Computed values

Within r2SCAN, Ba2PtTiO6 (Fm-3m) is found to have a volume of 12.9 Å³ per atom. ordered Sn0.5Ge0.5Te (R3m) was studied in r2SCAN+rVV10, where its volume equals 31.1 Å³ per atom.